Computed values

Compound  Symmetry  System  Functional  Remark  Plasma energy of the conductivity under 0.5 eV by DMFT [eV]
FeN  F-43m  j: 1.2, double counting: fixed, bands: r2scan, kelvin: 600, wavelength: 5000  r2SCAN+DMFT at 600 K with J = 1.2 eV, no U on the anions and a fixed double counting, paramagnetic, from the conductivity under 0.5 eV  as a metal, which may be false  4.61
Co2AlSi2  P-3m1, No. 164  double counting: fixed, bands: r2scan, kelvin: 600, wavelength: 5000  r2SCAN+DMFT at 600 K with a fixed double counting, paramagnetic, from the conductivity under 0.5 eV  -  4.45